Simulation summary

According to r2SCAN, Zn₆Ag₅Mg (#71) has a plasma frequency of 8.04 eV, a rms Fermi velocity of 12.9 ×10⁵ m/s, a resistivity times mean free path of 10.2 ×10⁻¹⁶ Ω m², a lowest plasma frequency of 7.76 eV, a highest plasma frequency of 8.28 eV and a resistivity times mean free path along best axis of 9.71 ×10⁻¹⁶ Ω m². At the r2SCAN level, Sc₂CaS₃ (#164) shows a plasma frequency of 3.13 eV, a rms Fermi velocity of 4.53 ×10⁵ m/s, a resistivity times mean free path of 26.0 ×10⁻¹⁶ Ω m², a lowest plasma frequency of 1.12 eV, a highest plasma frequency of 3.75 eV and a resistivity times mean free path along best axis of 18.2 ×10⁻¹⁶ Ω m². At the r2SCAN level, CaBa₂F₈ (#12) shows a plasma frequency of 2.28 eV, a rms Fermi velocity of 5.29 ×10⁵ m/s, a resistivity times mean free path of 49.8 ×10⁻¹⁶ Ω m², a lowest plasma frequency of 0.06 eV, a highest plasma frequency of 3.95 eV and a resistivity times mean free path along best axis of 16.6 ×10⁻¹⁶ Ω m². At the r2SCAN level, Pt₁₅PdMg₄ (#123) shows a plasma frequency of 4.96 eV, a rms Fermi velocity of 4.03 ×10⁵ m/s, a resistivity times mean free path of 9.02 ×10⁻¹⁶ Ω m², a lowest plasma frequency of 4.48 eV, a highest plasma frequency of 5.18 eV and a resistivity times mean free path along best axis of 8.17 ×10⁻¹⁶ Ω m². At the r2SCAN level, Sr2InGa (P21/m) shows a plasma frequency of 0.76 eV, a rms Fermi velocity of 2.42 ×10⁵ m/s, a resistivity times mean free path of 225 ×10⁻¹⁶ Ω m², a lowest plasma frequency of 0.44 eV, a highest plasma frequency of 0.91 eV and a resistivity times mean free path along best axis of 174 ×10⁻¹⁶ Ω m². At the r2SCAN level, GaLa₂Ge₆ (#12) shows a plasma frequency of 3.06 eV, a rms Fermi velocity of 5.56 ×10⁵ m/s, a resistivity times mean free path of 31.1 ×10⁻¹⁶ Ω m², a lowest plasma frequency of 1.96 eV, a highest plasma frequency of 3.88 eV and a resistivity times mean free path along best axis of 20.2 ×10⁻¹⁶ Ω m². According to r2SCAN, GaInAg₂ (#166) has a plasma frequency of 8.83 eV, a rms Fermi velocity of 12.9 ×10⁵ m/s, a resistivity times mean free path of 8.38 ×10⁻¹⁶ Ω m², a lowest plasma frequency of 7.58 eV, a highest plasma frequency of 9.39 eV and a resistivity times mean free path along best axis of 7.39 ×10⁻¹⁶ Ω m². At the r2SCAN level, Zn₂Ba₂GeSi (#99) shows a plasma frequency of 2.39 eV, a rms Fermi velocity of 7.18 ×10⁵ m/s, a resistivity times mean free path of 64.1 ×10⁻¹⁶ Ω m², a lowest plasma frequency of 0.63 eV, a highest plasma frequency of 2.90 eV and a resistivity times mean free path along best axis of 44.0 ×10⁻¹⁶ Ω m².